Relaxed structures from a DFT study of Zn substituting for Sc at the Σ5 (310)[001] symmetric tilt grain boundary in L12 Al3Sc

They can include metastable forms and reference structures, such as a clean host or a free molecule. Learned potentials proposed many of the starting structures, and made any amorphous part.

A periodic cell (132 Al, 43 Sc and 1 Zn atoms), relaxed in r2SCAN with the first 24 atoms held:
176
Lattice="8.1732 0 0 4.0866 12.923 0 0 0 29.1493" pbc="T T T"
Al 3.065 8.679 0.652
Al 7.152 8.679 0.652
Al 3.065 2.18 0.864
Al 7.152 2.18 0.864
Al 1.022 0.281 1.239
Al 5.108 0.281 1.239
Al 5.108 6.674 1.205
Al 9.195 6.674 1.205
Al 3.065 4.714 1.862
Al 7.152 4.714 1.862
Sc 7.152 11.267 1.947
Sc 11.238 11.267 1.947
Al 3.065 8.885 27.265
Al 7.152 8.885 27.265
Al 3.065 2.257 27.366
Al 7.152 2.257 27.366
Sc 5.108 10.694 28.375
Sc 9.195 10.694 28.375
Al 7.152 12.734 28.604
Al 11.238 12.734 28.604
Sc 5.108 3.984 28.725
Sc 9.195 3.984 28.725
Al 3.065 6.12 28.768
Al 7.152 6.12 28.768
Al 5.108 9.312 2.433
Al 9.195 9.312 2.435
Al 1.022 2.919 2.505
Al 5.109 2.92 2.504
Sc 3.065 7.358 3.218
Sc 7.152 7.358 3.219
Al 3.066 0.921 3.257
Al 7.152 0.921 3.257
Al 5.108 5.43 3.854
Al 9.195 5.429 3.853
Al 5.107 11.908 3.853
Al 9.194 11.908 3.853
Sc 3.066 3.518 4.539
Sc 7.152 3.519 4.539
Al 7.151 9.949 4.492
Al 11.237 9.95 4.492
Al 1.022 1.565 5.156
Al 5.108 1.565 5.156
Al 5.108 8.015 5.151
Al 9.195 8.015 5.151
Al 3.064 6.082 5.818
Al 7.151 6.082 5.818
Sc 7.15 12.544 5.793
Sc 11.237 12.544 5.793
Al 5.107 10.598 6.441
Al 9.194 10.597 6.441
Al 9.194 4.149 6.474
Al 5.108 4.152 6.472
Al 3.063 2.203 7.113
Al 7.151 2.203 7.113
Sc 3.063 8.656 7.114
Sc 7.15 8.656 7.113
Al 1.02 0.268 7.738
Al 5.106 0.267 7.738
Al 5.107 6.72 7.749
Al 9.194 6.719 7.749
Sc 3.064 4.783 8.425
Sc 7.148 4.783 8.426
Al 7.149 11.244 8.376
Al 11.236 11.244 8.375
Al 9.193 9.293 9.048
Al 1.02 2.843 9.07
Al 5.106 2.844 9.072
Al 5.106 9.291 9.051
Sc 3.064 0.892 9.679
Sc 7.148 0.891 9.679
Al 3.062 7.357 9.749
Al 7.15 7.356 9.75
Al 5.106 11.897 10.312
Al 9.192 11.897 10.313
Al 5.105 5.457 10.37
Al 9.191 5.454 10.366
Sc 7.149 9.954 10.921
Sc 11.236 9.954 10.92
Al 3.058 3.436 11.022
Al 7.153 3.436 11.023
Al 1.02 1.515 11.655
Al 5.107 1.521 11.663
Al 5.106 8.057 11.778
Al 9.193 8.059 11.784
Al 7.149 12.475 12.327
Al 11.235 12.476 12.327
Sc 3.063 6.022 12.363
Sc 7.15 6.022 12.364
Al 5.106 4.042 12.716
Al 9.193 4.032 12.698
Al 5.106 10.655 12.808
Al 9.193 10.662 12.801
Sc 3.053 2.227 13.814
Sc 7.159 2.227 13.813
Al 1.019 0.18 14.037
Al 5.106 0.181 14.042
Al 5.108 6.782 14.206
Al 9.195 6.793 14.186
Sc 3.051 8.912 14.176
Sc 7.164 8.913 14.177
Al 5.108 4.245 15.254
Al 9.195 4.277 15.27
Al 5.104 10.741 15.46
Al 9.194 10.725 15.454
Al 3.039 6.236 15.815
Al 7.177 6.235 15.812
Al 7.152 12.65 15.825
Al 11.236 12.653 15.826
Sc 1.021 1.653 16.51
Sc 5.107 1.664 16.526
Al 5.111 8.208 16.451
Al 9.195 8.165 16.471
Al 3.047 3.637 17.026
Al 7.168 3.637 17.026
Al 7.152 9.991 17.082
Al 11.234 9.987 17.083
Sc 5.108 5.579 17.792
Zn 9.191 5.558 17.751
Al 5.109 12.014 17.827
Al 9.193 12.016 17.829
Al 3.058 1.034 18.422
Al 7.158 1.034 18.421
Al 3.016 7.455 18.406
Al 7.2 7.455 18.406
Al 1.023 3.039 19.036
Al 5.109 3.004 19.061
Sc 5.107 9.41 19.111
Sc 9.194 9.435 19.119
Al 3.025 4.926 19.688
Al 7.192 4.927 19.686
Al 7.149 11.366 19.725
Al 11.24 11.366 19.726
Al 9.195 6.818 20.345
Sc 1.023 0.382 20.362
Sc 5.11 0.405 20.353
Al 5.107 6.832 20.367
Al 3.058 2.344 21.002
Al 7.16 2.344 21.003
Al 3.055 8.772 21.034
Al 7.163 8.772 21.033
Sc 5.109 4.271 21.69
Sc 9.195 4.262 21.713
Al 5.109 10.72 21.683
Al 9.196 10.725 21.684
Al 3.056 6.202 22.308
Al 7.162 6.202 22.307
Al 7.154 12.66 22.304
Al 11.238 12.66 22.304
Al 1.022 1.68 22.94
Al 5.109 1.681 22.941
Sc 5.109 8.13 22.968
Sc 9.196 8.146 23.004
Al 3.068 3.633 23.619
Al 7.15 3.634 23.619
Al 7.148 10.08 23.634
Al 11.243 10.08 23.634
Sc 5.109 12.038 24.248
Sc 9.196 12.028 24.25
Al 5.108 5.57 24.318
Al 9.196 5.569 24.317
Al 3.068 1.026 24.875
Al 7.151 1.026 24.875
Al 3.071 7.459 24.935
Al 7.149 7.459 24.935
Sc 1.022 2.968 25.482
Sc 5.109 2.967 25.482
Al 5.108 9.483 25.584
Al 9.195 9.486 25.59
Al 7.151 11.402 26.225
Al 11.238 11.402 26.225
Al 3.068 4.862 26.34
Al 7.149 4.861 26.341
Al 1.022 0.446 26.895
Al 5.108 0.446 26.896
Sc 5.109 6.9 26.95
Sc 9.195 6.9 26.938

A slab (132 Al, 43 Sc and 1 Zn atoms), relaxed in r2SCAN with the first 24 atoms held:
176
Lattice="8.1732 0 0 4.0866 12.923 0 0 0 42.1" pbc="T T F"
Al 3.065 2.261 19.645
Al 7.152 2.261 19.645
Al 3.065 8.894 19.55
Al 7.152 8.894 19.55
Sc 5.108 10.706 20.662
Sc 9.195 10.706 20.662
Al 7.152 12.741 20.888
Al 11.238 12.741 20.888
Sc 5.108 3.992 20.997
Sc 9.195 3.992 20.997
Al 3.065 6.126 21.046
Al 7.152 6.126 21.046
Al 3.065 8.679 22.084
Al 7.152 8.679 22.084
Al 3.065 2.187 22.296
Al 7.152 2.187 22.296
Al 5.108 6.667 22.637
Al 9.195 6.667 22.637
Al 1.022 0.276 22.675
Al 5.108 0.276 22.675
Al 3.065 4.716 23.289
Al 7.152 4.716 23.289
Sc 7.152 11.261 23.374
Sc 11.238 11.261 23.374
Al 5.091 6.809 6.503
Al 9.213 6.811 6.506
Sc 7.149 9.031 6.658
Zn 3.073 8.71 6.966
Al 5.102 4.341 7.47
Al 9.196 4.341 7.471
Al 4.967 10.738 7.53
Al 9.342 10.735 7.531
Al 7.154 12.375 7.972
Al 11.239 12.558 8.135
Al 3.066 6.265 8.207
Al 7.152 6.3 8.168
Sc 1.062 1.656 8.595
Sc 5.073 1.657 8.594
Al 5.167 8.238 8.819
Al 9.13 8.238 8.819
Al 7.151 3.644 9.27
Al 3.064 3.651 9.301
Al 7.152 10.067 9.418
Al 11.24 10.07 9.451
Al 5.126 11.996 10.027
Al 9.179 11.997 10.023
Sc 5.108 5.622 10.144
Sc 9.196 5.623 10.144
Al 3.066 1.028 10.61
Al 7.152 1.02 10.588
Al 3.066 7.526 10.752
Al 7.153 7.528 10.761
Al 1.018 2.975 11.282
Al 5.119 2.974 11.281
Sc 5.103 9.434 11.462
Sc 9.202 9.435 11.461
Al 3.067 4.892 12.012
Al 7.153 4.9 12.011
Al 7.152 11.382 12.003
Al 11.24 11.397 11.986
Sc 1.023 0.396 12.604
Sc 5.11 0.395 12.603
Al 5.106 6.85 12.71
Al 9.2 6.85 12.71
Al 3.066 2.332 13.25
Al 7.153 2.329 13.261
Al 3.064 8.801 13.362
Al 7.152 8.793 13.362
Sc 5.113 4.259 13.96
Sc 9.194 4.26 13.961
Al 5.108 10.748 13.974
Al 9.198 10.747 13.974
Al 3.067 6.202 14.623
Al 7.153 6.204 14.624
Al 7.153 12.678 14.573
Al 11.24 12.681 14.572
Al 1.026 1.687 15.21
Al 5.106 1.687 15.21
Sc 5.11 8.152 15.292
Sc 9.195 8.152 15.292
Al 3.067 3.636 15.897
Al 7.153 3.633 15.897
Al 7.152 10.096 15.928
Al 11.24 10.094 15.932
Sc 5.11 12.045 16.529
Sc 9.196 12.045 16.529
Al 5.111 5.569 16.605
Al 9.193 5.569 16.605
Al 7.152 1.036 17.149
Al 3.065 1.036 17.151
Al 3.066 7.462 17.226
Al 7.152 7.463 17.227
Sc 1.023 2.969 17.764
Sc 5.108 2.969 17.765
Al 5.109 9.497 17.878
Al 9.195 9.497 17.878
Al 7.153 11.414 18.507
Al 11.24 11.414 18.507
Al 3.066 4.866 18.619
Al 7.152 4.867 18.62
Al 1.022 0.454 19.177
Al 5.109 0.454 19.177
Sc 5.109 6.911 19.226
Sc 9.196 6.91 19.225
Al 1.02 2.923 23.93
Al 5.108 2.923 23.929
Al 5.109 9.308 23.863
Al 9.196 9.308 23.864
Sc 3.065 7.354 24.644
Sc 7.152 7.353 24.644
Al 3.064 0.915 24.686
Al 7.151 0.916 24.686
Al 5.108 5.429 25.287
Al 9.194 5.429 25.287
Al 5.109 11.904 25.281
Al 9.196 11.904 25.281
Al 7.152 9.946 25.919
Al 11.239 9.946 25.919
Sc 3.063 3.516 25.958
Sc 7.15 3.516 25.959
Al 1.021 1.565 26.587
Al 5.107 1.565 26.587
Al 5.108 8.012 26.576
Al 9.195 8.012 26.576
Al 3.064 6.079 27.248
Al 7.15 6.079 27.248
Sc 7.152 12.541 27.222
Sc 11.239 12.541 27.222
Al 5.107 4.146 27.904
Al 9.194 4.146 27.904
Al 5.108 10.597 27.869
Al 9.195 10.597 27.869
Al 3.064 2.208 28.544
Al 7.15 2.208 28.544
Sc 3.065 8.655 28.533
Sc 7.152 8.655 28.533
Al 1.022 0.277 29.17
Al 5.109 0.277 29.17
Al 5.108 6.727 29.18
Al 9.194 6.727 29.18
Al 7.152 11.25 29.813
Al 11.239 11.25 29.813
Sc 3.064 4.791 29.867
Sc 7.151 4.791 29.867
Al 1.022 2.85 30.499
Al 5.109 2.85 30.499
Al 5.108 9.301 30.47
Al 9.195 9.301 30.47
Sc 3.065 0.907 31.115
Sc 7.152 0.907 31.115
Al 3.065 7.376 31.181
Al 7.151 7.376 31.181
Al 5.109 11.907 31.744
Al 9.195 11.907 31.744
Al 5.108 5.422 31.834
Al 9.195 5.422 31.834
Sc 7.152 9.973 32.37
Sc 11.239 9.973 32.37
Al 3.064 3.471 32.478
Al 7.151 3.471 32.478
Al 1.022 1.52 33.117
Al 5.108 1.52 33.117
Al 5.107 8.034 33.09
Al 9.194 8.034 33.09
Sc 3.064 6.076 33.779
Sc 7.151 6.076 33.779
Al 7.152 12.476 33.857
Al 11.238 12.476 33.857
Al 5.108 4.102 34.297
Al 9.195 4.102 34.297
Al 5.11 10.725 34.256
Al 9.197 10.725 34.256
Sc 3.064 2.188 35.084
Sc 7.151 2.188 35.084
Al 1.02 0.212 35.593
Al 5.106 0.212 35.593

A slab (132 Al, 43 Sc and 1 Zn atoms), relaxed in r2SCAN with the first 24 atoms held:
176
Lattice="8.1732 0 0 4.0866 12.923 0 0 0 42.1" pbc="T T F"
Al 3.065 2.261 19.645
Al 7.152 2.261 19.645
Al 3.065 8.894 19.55
Al 7.152 8.894 19.55
Sc 5.108 10.706 20.662
Sc 9.195 10.706 20.662
Al 7.152 12.741 20.888
Al 11.238 12.741 20.888
Sc 5.108 3.992 20.997
Sc 9.195 3.992 20.997
Al 3.065 6.126 21.046
Al 7.152 6.126 21.046
Al 3.065 8.679 22.084
Al 7.152 8.679 22.084
Al 3.065 2.187 22.296
Al 7.152 2.187 22.296
Al 5.108 6.667 22.637
Al 9.195 6.667 22.637
Al 1.022 0.276 22.675
Al 5.108 0.276 22.675
Al 3.065 4.716 23.289
Al 7.152 4.716 23.289
Sc 7.152 11.261 23.374
Sc 11.238 11.261 23.374
Al 5.155 6.733 6.501
Al 9.149 6.737 6.502
Sc 7.151 8.964 6.651
Al 5.149 4.293 7.491
Al 9.153 4.296 7.493
Al 5.062 10.764 7.634
Al 9.244 10.766 7.631
Al 7.152 12.447 8.029
Al 3.066 6.277 8.142
Al 11.24 12.524 8.11
Al 7.153 6.254 8.204
Sc 1.046 1.636 8.61
Sc 5.089 1.636 8.61
Al 5.129 8.222 8.751
Al 9.166 8.221 8.753
Al 7.151 3.619 9.336
Al 3.064 3.655 9.277
Al 7.153 10.034 9.414
Al 11.24 10.092 9.427
Sc 5.1 5.618 10.136
Sc 9.204 5.618 10.137
Al 5.119 12.019 10.067
Al 9.184 12.019 10.066
Al 3.066 1.034 10.625
Al 7.152 1.018 10.61
Al 3.066 7.526 10.709
Al 7.153 7.517 10.743
Al 1.02 2.978 11.294
Al 5.115 2.976 11.294
Sc 5.107 9.43 11.433
Sc 9.198 9.431 11.434
Al 3.066 4.893 12.012
Al 7.153 4.896 12.016
Al 7.152 11.383 12.007
Al 11.239 11.388 11.984
Sc 1.022 0.396 12.614
Sc 5.11 0.396 12.614
Al 5.114 6.849 12.699
Al 9.194 6.849 12.7
Al 3.065 2.334 13.265
Al 7.153 2.333 13.266
Al 3.064 8.8 13.345
Al 7.151 8.79 13.35
Sc 5.109 4.262 13.968
Sc 9.197 4.262 13.968
Al 5.108 10.739 13.966
Al 9.198 10.739 13.966
Al 3.066 6.203 14.62
Al 7.153 6.202 14.622
Al 7.152 12.675 14.576
Al 11.239 12.677 14.574
Al 1.024 1.687 15.214
Al 5.108 1.687 15.214
Sc 5.108 8.149 15.285
Sc 9.197 8.148 15.284
Al 3.066 3.635 15.903
Al 7.153 3.635 15.901
Al 7.153 10.091 15.922
Al 11.239 10.091 15.925
Sc 5.109 12.043 16.527
Sc 9.196 12.043 16.527
Al 5.11 5.57 16.606
Al 9.194 5.57 16.606
Al 3.065 1.034 17.152
Al 7.152 1.034 17.152
Al 3.065 7.462 17.224
Al 7.152 7.462 17.224
Sc 1.023 2.969 17.767
Sc 5.108 2.969 17.766
Al 5.11 9.496 17.874
Al 9.195 9.495 17.874
Al 7.152 11.413 18.505
Al 11.239 11.413 18.506
Al 3.066 4.866 18.622
Al 7.152 4.867 18.62
Al 1.022 0.453 19.177
Al 5.109 0.453 19.177
Sc 5.109 6.91 19.225
Sc 9.195 6.91 19.225
Al 1.021 2.924 23.93
Al 5.107 2.925 23.93
Al 5.109 9.307 23.864
Al 9.196 9.307 23.863
Sc 3.065 7.355 24.648
Sc 7.152 7.354 24.644
Al 3.065 0.917 24.685
Al 7.152 0.919 24.684
Al 5.109 5.431 25.289
Al 9.194 5.431 25.289
Al 5.11 11.905 25.281
Al 9.195 11.905 25.281
Al 7.152 9.945 25.922
Al 11.239 9.947 25.923
Sc 3.064 3.52 25.96
Sc 7.151 3.517 25.957
Al 1.022 1.567 26.587
Al 5.107 1.566 26.586
Al 5.109 8.012 26.58
Al 9.195 8.011 26.58
Al 7.151 6.08 27.248
Sc 7.153 12.542 27.219
Sc 11.239 12.546 27.214
Al 3.064 6.081 27.254
Al 5.108 4.149 27.905
Al 9.194 4.148 27.906
Al 5.108 10.598 27.873
Al 9.196 10.598 27.873
Al 3.064 2.208 28.542
Al 7.151 2.213 28.541
Sc 3.066 8.653 28.546
Sc 7.152 8.654 28.533
Al 1.027 0.277 29.165
Al 5.105 0.276 29.166
Al 5.111 6.724 29.191
Al 9.193 6.725 29.192
Al 7.153 11.249 29.819
Al 11.239 11.264 29.791
Sc 3.065 4.788 29.87
Sc 7.152 4.792 29.867
Al 1.022 2.849 30.499
Al 5.109 2.849 30.501
Al 5.119 9.301 30.475
Al 9.185 9.301 30.475
Sc 3.066 0.907 31.113
Sc 7.152 0.912 31.093
Al 3.065 7.376 31.2
Al 7.153 7.369 31.188
Al 5.111 5.423 31.846
Al 9.194 5.421 31.846
Al 5.115 11.91 31.765
Al 9.191 11.91 31.766
Sc 11.24 10.017 32.324
Sc 7.153 9.956 32.393
Al 3.064 3.466 32.477
Al 7.15 3.467 32.474
Al 1.019 1.516 33.11
Al 5.113 1.516 33.11
Al 5.122 8.027 33.164
Al 9.18 8.027 33.164
Sc 3.064 6.041 33.804
Sc 7.153 6.068 33.807
Al 11.238 12.524 33.785
Al 7.152 12.457 33.862
Al 5.118 4.069 34.295
Al 9.184 4.068 34.296
Al 5.078 10.693 34.301
Al 9.231 10.693 34.303
Zn 3.066 8.723 34.749
Sc 3.065 2.167 35.083
Sc 7.15 2.176 35.093
Al 1.006 0.18 35.586
Al 5.121 0.179 35.587

A slab (132 Al and 44 Sc atoms), relaxed in r2SCAN with the first 24 atoms held:
176
Lattice="8.1732 0 0 4.0866 12.923 0 0 0 42.1" pbc="T T F"
Al 3.065 2.261 19.645
Al 7.152 2.261 19.645
Al 3.065 8.894 19.55
Al 7.152 8.894 19.55
Sc 5.108 10.706 20.662
Sc 9.195 10.706 20.662
Al 7.152 12.741 20.888
Al 11.238 12.741 20.888
Sc 5.108 3.992 20.997
Sc 9.195 3.992 20.997
Al 3.065 6.126 21.046
Al 7.152 6.126 21.046
Al 3.065 8.679 22.084
Al 7.152 8.679 22.084
Al 3.065 2.187 22.296
Al 7.152 2.187 22.296
Al 5.108 6.667 22.637
Al 9.195 6.667 22.637
Al 1.022 0.276 22.675
Al 5.108 0.276 22.675
Al 3.065 4.716 23.289
Al 7.152 4.716 23.289
Sc 7.152 11.261 23.374
Sc 11.238 11.261 23.374
Al 5.155 6.728 6.506
Al 9.148 6.732 6.501
Sc 7.15 8.959 6.653
Al 5.149 4.289 7.495
Al 9.154 4.293 7.498
Al 5.062 10.761 7.638
Al 9.245 10.762 7.634
Al 7.153 12.444 8.034
Al 3.064 6.274 8.144
Al 11.24 12.522 8.114
Al 7.154 6.252 8.208
Sc 1.046 1.634 8.615
Sc 5.089 1.633 8.615
Al 5.128 8.219 8.753
Al 9.166 8.217 8.754
Al 7.151 3.616 9.339
Al 3.064 3.652 9.28
Al 7.153 10.031 9.417
Al 11.24 10.089 9.43
Sc 5.1 5.615 10.139
Sc 9.204 5.615 10.142
Al 5.12 12.017 10.07
Al 9.184 12.016 10.068
Al 3.066 1.032 10.629
Al 7.152 1.016 10.614
Al 3.066 7.524 10.712
Al 7.153 7.514 10.746
Al 1.02 2.975 11.298
Al 5.115 2.974 11.298
Sc 5.107 9.428 11.435
Sc 9.197 9.428 11.436
Al 3.066 4.891 12.015
Al 7.152 4.894 12.019
Al 7.152 11.381 12.009
Al 11.239 11.385 11.986
Sc 1.022 0.394 12.617
Sc 5.11 0.394 12.616
Al 5.114 6.847 12.702
Al 9.194 6.847 12.702
Al 3.066 2.332 13.268
Al 7.153 2.331 13.268
Al 3.064 8.798 13.346
Al 7.151 8.788 13.352
Sc 5.108 4.26 13.971
Sc 9.197 4.26 13.97
Al 5.107 10.737 13.968
Al 9.198 10.736 13.968
Al 3.066 6.201 14.622
Al 7.153 6.201 14.624
Al 7.152 12.673 14.578
Al 11.239 12.675 14.576
Al 1.024 1.685 15.216
Al 5.108 1.685 15.216
Sc 5.108 8.147 15.286
Sc 9.197 8.146 15.286
Al 3.066 3.634 15.905
Al 7.153 3.633 15.903
Al 7.153 10.09 15.924
Al 11.239 10.09 15.926
Sc 5.109 12.041 16.529
Sc 9.195 12.041 16.529
Al 5.11 5.569 16.608
Al 9.194 5.569 16.608
Al 3.065 1.033 17.153
Al 7.152 1.033 17.153
Al 3.065 7.461 17.226
Al 7.152 7.461 17.226
Sc 1.023 2.968 17.768
Sc 5.108 2.968 17.767
Al 5.109 9.495 17.875
Al 9.195 9.494 17.875
Al 7.152 11.412 18.506
Al 11.239 11.413 18.506
Al 3.065 4.866 18.623
Al 7.152 4.867 18.621
Al 1.022 0.453 19.178
Al 5.109 0.453 19.177
Sc 5.109 6.91 19.226
Sc 9.195 6.91 19.226
Al 1.021 2.924 23.928
Al 5.107 2.924 23.929
Al 5.109 9.307 23.862
Al 9.195 9.307 23.862
Sc 3.065 7.355 24.645
Sc 7.152 7.355 24.645
Al 3.064 0.917 24.684
Al 7.151 0.918 24.684
Al 5.108 5.431 25.285
Al 9.195 5.43 25.286
Al 5.109 11.906 25.28
Al 9.195 11.906 25.281
Al 7.152 9.946 25.923
Al 11.239 9.948 25.921
Sc 3.063 3.517 25.959
Sc 7.151 3.516 25.959
Al 1.021 1.565 26.588
Al 5.107 1.565 26.588
Al 5.11 8.011 26.579
Al 9.194 8.012 26.578
Al 3.065 6.081 27.246
Al 7.15 6.081 27.248
Sc 7.152 12.543 27.218
Sc 11.239 12.545 27.213
Al 5.109 4.146 27.905
Al 9.193 4.145 27.905
Al 5.108 10.6 27.873
Al 9.196 10.599 27.873
Al 3.065 2.209 28.542
Al 7.151 2.208 28.546
Sc 3.066 8.655 28.533
Sc 7.152 8.654 28.539
Al 1.022 0.278 29.169
Al 5.109 0.277 29.17
Al 5.107 6.722 29.182
Al 9.195 6.723 29.182
Al 7.153 11.256 29.814
Al 11.239 11.258 29.796
Sc 3.064 4.787 29.858
Sc 7.151 4.792 29.864
Al 1.02 2.852 30.506
Al 5.111 2.852 30.506
Al 5.114 9.3 30.472
Al 9.19 9.3 30.472
Sc 3.066 0.917 31.111
Sc 7.152 0.904 31.117
Al 3.065 7.377 31.167
Al 7.152 7.37 31.205
Al 5.112 5.43 31.836
Al 9.192 5.431 31.837
Al 5.121 11.917 31.773
Al 9.185 11.916 31.775
Sc 11.24 10.001 32.33
Sc 7.153 9.963 32.355
Al 3.064 3.48 32.469
Al 7.152 3.469 32.476
Al 1.022 1.52 33.111
Al 5.109 1.521 33.111
Al 5.065 8.052 33.189
Al 9.238 8.053 33.19
Sc 3.065 6.07 33.763
Sc 7.152 6.083 33.806
Al 7.153 12.503 33.811
Al 11.238 12.452 33.851
Al 5.119 4.083 34.297
Al 9.183 4.084 34.299
Al 5.178 10.715 34.315
Al 9.13 10.712 34.318
Sc 3.064 2.19 35.076
Sc 7.152 2.167 35.085
Sc 3.068 9.062 35.212
Al 1.028 0.189 35.604
Al 5.1 0.19 35.606

A slab (132 Al, 43 Sc and 1 Zn atoms), relaxed in r2SCAN with the first 24 atoms held:
176
Lattice="8.1732 0 0 4.0866 12.923 0 0 0 42.1" pbc="T T F"
Al 3.065 2.261 19.645
Al 7.152 2.261 19.645
Al 3.065 8.894 19.55
Al 7.152 8.894 19.55
Sc 5.108 10.706 20.662
Sc 9.195 10.706 20.662
Al 7.152 12.741 20.888
Al 11.238 12.741 20.888
Sc 5.108 3.992 20.997
Sc 9.195 3.992 20.997
Al 3.065 6.126 21.046
Al 7.152 6.126 21.046
Al 3.065 8.679 22.084
Al 7.152 8.679 22.084
Al 3.065 2.187 22.296
Al 7.152 2.187 22.296
Al 5.108 6.667 22.637
Al 9.195 6.667 22.637
Al 1.022 0.276 22.675
Al 5.108 0.276 22.675
Al 3.065 4.716 23.289
Al 7.152 4.716 23.289
Sc 7.152 11.261 23.374
Sc 11.238 11.261 23.374
Al 5.109 6.752 6.494
Al 9.195 6.751 6.494
Sc 3.064 8.954 6.646
Sc 7.152 8.954 6.645
Al 5.105 4.302 7.476
Al 9.192 4.302 7.476
Al 5.11 10.808 7.56
Al 9.197 10.809 7.56
Al 7.153 12.479 8.047
Al 11.24 12.479 8.047
Al 3.066 6.318 8.169
Al 7.153 6.318 8.169
Sc 1.025 1.639 8.606
Sc 5.111 1.639 8.606
Al 5.106 8.258 8.774
Al 9.192 8.258 8.774
Al 3.064 3.641 9.277
Al 7.15 3.641 9.277
Al 7.153 10.038 9.412
Al 11.24 10.038 9.412
Al 5.109 11.982 10.046
Al 9.196 11.982 10.047
Sc 5.109 5.613 10.134
Sc 9.196 5.613 10.134
Al 3.066 1.013 10.599
Al 7.152 1.013 10.599
Al 3.067 7.52 10.752
Al 7.153 7.521 10.752
Al 1.024 2.97 11.284
Al 5.111 2.97 11.284
Sc 5.11 9.421 11.467
Sc 9.196 9.421 11.467
Al 3.066 4.886 12.008
Al 7.153 4.886 12.008
Al 7.153 11.375 11.991
Al 11.24 11.375 11.991
Sc 1.023 0.383 12.596
Sc 5.11 0.383 12.596
Al 5.11 6.839 12.707
Al 9.197 6.839 12.707
Al 3.066 2.325 13.254
Al 7.153 2.325 13.254
Al 3.065 8.788 13.364
Al 7.151 8.788 13.364
Sc 5.11 4.253 13.965
Sc 9.196 4.253 13.965
Al 5.11 10.739 13.974
Al 9.197 10.739 13.974
Al 3.067 6.197 14.622
Al 7.153 6.197 14.622
Al 7.153 12.671 14.571
Al 11.24 12.671 14.571
Al 1.023 1.681 15.208
Al 5.109 1.681 15.209
Sc 5.109 8.146 15.29
Sc 9.196 8.146 15.29
Al 3.066 3.628 15.897
Al 7.153 3.628 15.897
Al 7.153 10.09 15.929
Al 11.239 10.09 15.929
Sc 5.109 12.041 16.53
Sc 9.196 12.041 16.53
Al 5.109 5.565 16.607
Al 9.196 5.565 16.607
Al 3.065 1.032 17.149
Al 7.152 1.032 17.149
Al 3.065 7.46 17.227
Al 7.152 7.46 17.227
Sc 1.022 2.965 17.763
Sc 5.109 2.965 17.763
Al 5.109 9.494 17.878
Al 9.196 9.495 17.878
Al 7.153 11.413 18.507
Al 11.239 11.413 18.507
Al 3.066 4.865 18.621
Al 7.153 4.865 18.621
Al 1.022 0.453 19.177
Al 5.109 0.454 19.177
Sc 5.109 6.909 19.226
Sc 9.195 6.909 19.226
Al 1.022 2.924 23.928
Al 5.106 2.925 23.927
Al 5.109 9.308 23.867
Al 9.196 9.308 23.867
Sc 3.065 7.353 24.647
Sc 7.151 7.355 24.647
Al 3.064 0.915 24.685
Al 7.151 0.912 24.685
Al 5.109 5.432 25.289
Al 9.193 5.432 25.289
Al 5.109 11.9 25.282
Al 9.196 11.899 25.282
Sc 7.15 3.518 25.948
Al 7.153 9.943 25.924
Al 11.238 9.943 25.923
Sc 3.063 3.52 25.955
Al 1.02 1.564 26.579
Al 5.108 1.565 26.579
Al 5.108 8.012 26.584
Al 9.195 8.012 26.584
Al 3.064 6.083 27.249
Sc 7.152 12.538 27.222
Sc 11.238 12.535 27.223
Al 7.151 6.079 27.255
Al 5.111 4.151 27.898
Al 9.19 4.151 27.899
Al 5.106 10.591 27.875
Al 9.196 10.591 27.875
Al 3.064 2.214 28.526
Al 7.151 2.215 28.527
Sc 3.066 8.646 28.545
Sc 7.152 8.655 28.547
Al 1.02 0.271 29.154
Al 5.11 0.271 29.154
Al 5.111 6.729 29.204
Al 9.192 6.728 29.202
Sc 3.065 4.798 29.848
Al 7.152 11.243 29.813
Al 11.239 11.234 29.827
Sc 7.151 4.785 29.889
Al 1.026 2.853 30.489
Al 5.106 2.853 30.488
Al 5.099 9.294 30.503
Al 9.203 9.295 30.501
Sc 3.065 0.909 31.053
Sc 7.152 0.908 31.065
Al 3.065 7.379 31.212
Al 7.152 7.365 31.203
Al 5.109 11.92 31.742
Al 9.195 11.92 31.741
Al 5.095 5.405 31.854
Al 9.209 5.406 31.854
Sc 7.152 9.967 32.377
Al 3.064 3.454 32.472
Al 7.152 3.452 32.486
Sc 11.237 10.009 32.452
Al 1.017 1.53 33.084
Al 5.116 1.53 33.084
Al 5.119 8.026 33.12
Al 9.182 8.024 33.119
Sc 7.151 6.012 33.801
Sc 3.064 6.088 33.804
Al 7.151 12.542 33.761
Al 11.238 12.561 33.828
Al 5.031 4.035 34.342
Al 9.271 4.037 34.339
Al 5.162 10.828 34.297
Al 9.143 10.832 34.295
Zn 3.061 2.095 34.975
Sc 7.153 2.24 35.123
Al 1.069 0.336 35.612
Al 5.056 0.342 35.611
